Simulation summary

At the r2SCAN level, Ca₂ZnAl (P4/mmm) shows a 3d-projected local density of states at the Fermi level per eV per calcium atom of 0.33, a 3d-projected local density of states at the Fermi level per eV per zinc atom of 0.005 and a 3p-projected local density of states at the Fermi level per eV per aluminum atom of 0.58.
According to r²SCAN+rVV10 shifted to the HSE06 gap, Cs₂KPtO₂ (Pnnm) has a calculated energy difference ΔE (absorption onset minus band gap) of 0.04 eV, a direct absorption edge (α = 10 μm⁻¹) of 1.47 eV, a direct optical absorption coefficient α at λ = 589 nm of 0.00 per μm and an ideal PCE at 0.5 μm absorber thickness (direct transitions only) of 13.2 %.
At the r2SCAN level, Mg₆PdPt₂ (P3̄m1) shows a V/N of 17.1 Å³ per atom.
According to r2SCAN, ZrCoRuSn (F4̄3m) has an electronic density of states N(E_F) with SO coupling of 0.34 per eV per atom.
According to r2SCAN, BiIr4S8 (C2/m) has an optical dielectric constant (real part, 633 nm) of 19 and an ε″(633 nm) of 11.
According to r²SCAN+rVV10, Rb2Sr2NpS6 (C2/m) has a calculated minimum direct energy gap of 1.28 eV and a calculated E_g^SOC of 1.22 eV.
According to r2SCAN, SrIrP (P2₁3) has an elastic constant C11 of 140 GPa, an elastic constant C12 of 92.7 GPa and an elastic constant C44 of 46.7 GPa.
At the r2SCAN level, YbSe₂ (P4/nmm) shows an optical dielectric constant (real part, 633 nm) of -4.5 and an ε″(633 nm) of 2.7.